Simulation summary

| Crystal | Symmetry | System | Functional | Electronic density of states near the Fermi level (within about 0.4 eV) [states/eV per atom] |
|---|---|---|---|---|
| B2 PdAl | Pm-3m | Cd substituting for Al, 1 in 16 | HSE06 | 0.274 |